At the one-shot HSE06 on r²SCAN+rVV10 orbitals and geometries level, a freestanding Hf0.5Zr0.5O2 membrane with (100) faces and 6 cation layers, derived from the antipolar orthorhombic Pbca polymorph (hkl relative to a 10.0 Å × 5.2 Å × 5.1 Å cell, alternating Hf and Zr cation planes, each surface covered with 2 HF per 27 Å² cell) (remark: not checked against measurements; the bare film is only metastable; sensitive to the arrangement of H) shows an ionization potential change ΔI compared with the bare slab (bulk valence band top to vacuum level, both faces averaged) of 0.21 eV.